When the gas-phase dissociative ionization e⁻ + Hdmamp → CH3C(CH2)(CH3)OH + NMe2⁺ (rearranged) + 2 e⁻ (parent molecule: 1-dimethylamino-2-methyl-2-propanol) is calculated with CCSD(T)//ωB97X-D3(BJ), the thermochemical threshold energy at 0 K is 9.15 eV.

When an added Ag atom in cubic CoSi2 [Fm-3m] (occupying a Co site after displacing its Co atom) is calculated with r2SCAN, the distance from the Ag defect atom to the nearest Co site of the perfect lattice is 0.03 Å.

When the reaction Rh(PF3)* → Rh* + PF3* on Si-terminated MnP-type RhSi(011) (axes b < a < c) precovered with 15.2 Si per nm² (surface cell area 1.58 nm²) is calculated with optB88-vdW//rev-vdW-DF2 (remark: the same calculation in rev-vdW-DF2 missed its lab check on clean surfaces' barriers; the surface itself rearranges; only an estimate, as no saddle converged), the activation barrier from the adsorbed reactant is 1.55 eV and the reverse activation barrier from the separately adsorbed products is 0.13 eV.

We ran PBEsol ΔSCF on r2SCAN+rVV10 geometries on a C atom (in C2H5; bonded to 2 H and C, and to 3 W of the surface; one of 2 alike) of the adsorbed product of the step ZnEt* → Zn* + Et* (earlier: ZnEt2 dissociates at its bond to Et) on bare W(110) (coverage 0.88 per nm²) (remark: not checked against measurements; the product may have lower forms) and found that its core-level C 1s binding-energy shift (relative to C bonded to 3 H and C in gaseous ZnEt2, after adding the adsorbate-free surface's work function) is -0.53 eV.

When the Sc–B complex (Sc_Ga–B_Ga) in GaN (charge 0, atom: Sc with 4 N at 2.05 to 2.10 Å, part of the defect) is calculated with r2SCAN, the Bader charge of Sc (ground state) is 1.88 e.

When the vacancy–Y complex (V_F–Y_Ca) in cubic CaF2 (lowest formation energy configuration for each q) is calculated with r2SCAN (remark: not checked against measurements), the transition level above valence band (+1/0) is 6.60 eV, the pressure coefficient of the transition level's height above the valence band (+1/0) is 14 meV/GPa and the pressure coefficient of the transition level's depth below the conduction band (+1/0) is 53 meV/GPa.

We ran r2SCAN on Hf diffusion via vacancies in cubic Ni3Si [Pm-3m] (starting from an Hf_Ni–V_Ni pair, whose minimum-energy arrangement puts Hf on the Si sublattice) and found that its Bader charge of Hf (in the lowest state) is 1.56 e, its magnetic moment of Hf (in the lowest state) is 0 μB, its relaxation volume (in the lowest state) is 7.5 Å³, its shortest Hf-Ni distance (in the lowest state) is 2.43 Å and its shortest Hf-Si distance (in the lowest state) is 2.64 Å.

We ran r2SCAN on interstitial vanadium diffusion in hexagonal HfB2 [P6/mmm] (remark: not checked against measurements; may not be converged with the cell's size) and found that its solution energy at the highest saddle (against bulk V) is 12.38 eV.

We ran r2SCAN on Ni impurity at the fcc-Cu Σ13(431)[-111] STGB (Cu substitutional site, 1.2 Å off the boundary plane, 1 solute/0.98 nm²) (remark: this method missed its lab check) and found that its segregation energy from a substitutional site in bulk Cu (negative if bound) is 0.05 eV.

When a free-standing ZrO2 slab (parent phase: antipolar orthorhombic Pbca, orientation: (211), cation layers: 5) (4 O replaced with 4 NH per face per 91 Å² surface unit cell, indices based on a 10.1 × 5.3 × 5.1 Å unit cell) is calculated with r2SCAN+rVV10 (remark: not checked against measurements; sensitive to the arrangement of H; the k-mesh can miss a band edge), the electron affinity (from the bulk band edge, mean of both faces) is 2.21 eV.

We ran RPBE//r2SCAN+rVV10 on the reaction O-H* + BCl3 + H2O → O-BCl2* + HCl + H2O (first ligand exchange) on α-cristobalite SiO2(101) surface with 4.9 single silanol groups/nm² (1.63 nm² supercell) (remark: not checked against measurements) and found that its co-adsorption energy of both molecules before reaction (negative if bound) is -0.24 eV, its reaction energy (from the separated reactants to the separated products) is -0.31 eV, its reaction energy (from the separated reactants to the separated products, at the best site found) is -0.25 eV, its reaction energy (from the separated reactants to the adsorbed products, before desorption) is -0.28 eV and its desorption energy of both gaseous products is -0.02 eV.

When gaseous MnCp(C2Me2)(CO) (name: (2-butyne)(carbonyl)(cyclopentadienyl)manganese) is calculated with ωB97M-V without VV10//ωB97X-D3(BJ) (remark: a ground state's spin is unsure), the dipole moment is 2.22 D.

When a 2-atom bismuth cluster adsorbed on the hydrogen-passivated 4H-SiC(0001) surface (one H per outermost Si) (most stable cluster geometry obtained, surface reaction not included) is calculated with r2SCAN+rVV10 (remark: this method missed its lab check; rests on an intact structure that is metastable against reacting with the surface), the binding energy per atom against isolated adatoms (positive if bound) is 1.09 eV and the energy to detach one atom as an isolated adatom is 2.17 eV.

When Sc(MeCp)3 adsorbed on Sc/Si-terminated ScSi(010) (axes c < a < b) is calculated with r2SCAN+rVV10//rev-vdW-DF2 (remark: the same calculation in rev-vdW-DF2 missed its lab check on binding energies; an adsorbed state has a lower form, perhaps behind a barrier), the harmonic free energy of adsorption at 10 Pa (200 °C) is -0.48 eV, the harmonic free energy of adsorption at 10 Pa (300 °C) is -0.15 eV and the harmonic free energy of adsorption at 10 Pa (400 °C) is 0.18 eV.

We ran HSE06+rVV10 on r2SCAN+rVV10 geometries on one Zr atom on free-standing monolayer 1T-HfSe2 with two Se vacancies, one in each face and as close as they can be (remark: the same calculation in r2SCAN+rVV10 missed its lab check; the empty opening is metastable) and found that its binding energy (at its deepest site, against the free atom, positive if bound) is 5.44 eV, its energy relative to the free atom (at the transition state for passing through) is -4.15 eV, its energy relative to an adatom on the pristine sheet (at its deepest site) is -0.69 eV and its energy relative to an adatom on the pristine sheet (at the transition state for passing through) is 0.61 eV.

We ran r2SCAN+rVV10 on a Cl atom (bonded to W, and to Hf of the surface; one of 3 alike) of intact adsorbed WCl6 on (-111)-oriented monoclinic HfO2 after surface hydroxylation (2.3 × 10¹⁴ terminal and 2.3 × 10¹⁴ bridging OH groups/cm²) (adsorption density 0.76 nm⁻²) (remark: at best metastable, as a reacted form is lower; a bond of the surface opens) and found that its bond length Cl-W is 2.41 Å, its bond length Cl-Hf (to the surface) is 2.79 Å and its height above the adsorbate-free surface's top heavy atom is 0.8 Å.

When an O atom (bonded to 2 In and 1 Ga; 2.66 Å from the defect) at an O vacancy (charge +2; the missing O was bonded to 2 In and 1 Ga; nearest metals Ga at 2.1 Å, In at 2.4 Å, In at 2.4 Å, Zn at 2.9 Å and In at 3.5 Å) in amorphous InGaZnO_x (In/Ga/Zn molar ratio 10/1/1) is calculated with HSE06 on r2SCAN geometries (remark: such values missed their lab check; a learned potential made the glass), the quadrupole coupling C_Q of ¹⁷O is 4.96 MHz.

When an O vacancy near the interface of SiO2 on the polar faces of GaN (1.4 Å into the amorphous SiO2 from interface 2, the N face, (000-1), of GaN against SiO2) is calculated with HSE06 (remark: one site in one model; includes a wider rearrangement of the stack; this method missed its lab check), the transition level above valence band of GaN (+2/0) is 2.50 eV.

When AlP (F-43m) with Se on 3.12% of the P sites (7.6×10²⁰ cm⁻³) (periodic array of neutral dopants, at the undoped r2SCAN lattice, no spin-orbit coupling) is calculated with HSE06 on r2SCAN geometries (remark: not checked against measurements), the shift on doping of the lowest level into which the conduction band edge splits is -0.202 eV, the spectral weight of the lowest level into which the conduction band edge splits is 33 %, the shift on doping of the second-lowest level into which the conduction band edge splits is -0.003 eV and the spectral weight of the second-lowest level into which the conduction band edge splits is 67 %.

When C on Sb's site in stibnite Sb2S3 [Pnma] (on the 4c site with 5 S neighbours at a mean 2.70 Å) is calculated with DD-RSH-CAM (remark: this method missed its lab check), the highest stable charge is 1 e and the lowest stable charge is -1 e.

We ran binary-encounter-Bethe (BEB) theory on G0W0 levels//ωB97X-D3(BJ) on gaseous WF5(NEt2) (name: (diethylamido)pentafluorotungsten) (remark: not checked against measurements) and found that its peak total electron-impact ionization cross section is 22.7 Å² and its electron energy at the peak of the ionization cross section is 94 eV.

When Al(CH3)2Cl on N(CH3)2-covered, Al-terminated Al3Ta(110) (N(CH3)2 coverage 3.6 nm⁻²) (surface cell area 1.4 nm²) is calculated with optB88-vdW//rev-vdW-DF2 (remark: the same calculation in rev-vdW-DF2 missed its lab check on clean surfaces), the adsorption energy (negative if bound) is -0.71 eV and the change in adsorption energy from the clean surface (positive if weaker) is 0.77 eV.

When the In–Cl complex (In_Zn–Cl_Se) in ZnSe (charge 0, Cs symmetry, local vibrational mode: the only one) is calculated with PBEsol at r2SCAN's lattice (remark: the structure may be metastable in r2SCAN), the harmonic wavenumber (64-site cell, one k-point) is 257 cm-1.

We ran HSE06-D3(BJ)//r2SCAN+rVV10 on the reaction O-H* + InBr3 → O-InBr2* + HBr (first ligand exchange) on hydroxylated cubic bixbyite In2O3(111) with 3.4 bridging OH groups per nm² (1.78 nm² surface cell) (remark: r2SCAN+rVV10 missed its lab check on barriers; the saddle may be that of another motion) and found that its activation barrier (from the adsorbed state) is 2.07 eV, its transition-state energy (relative to the separated reactants) is -0.66 eV, its reverse barrier (from an intermediate) is 0.41 eV and its overall barrier (largest rise from any state to a later one, desorption included) is 2.42 eV.